DFT results

formula  system  theory  remark  magnesium 2p3/2 core-electron binding energy shift (ΔCEBE) from the same level in the substrate [eV]  initial-state component of the Mg 2p3/2 binding energy shift with respect to the substrate line [eV]  final-state relaxation term in BE(Mg 2p3/2) − BE(substrate Mg 2p3/2) [eV]
bare MgO(100)  surface Mg atom (bonded to 5 O, and to Cl of the adsorbate; 0.1 Å above the adsorbate-free surface's top heavy atom; one of 2 alike) beside the adsorbed product of the step Si2Cl6 → SiCl3* + SiCl3* (SiCl3 = trichlorosilyl), coverage 0.71 per nm²  r2SCAN ΔSCF on r2SCAN+rVV10 geometries  its lab check passed, but had no case like this; the product may have lower forms  0.55  0.42  0.13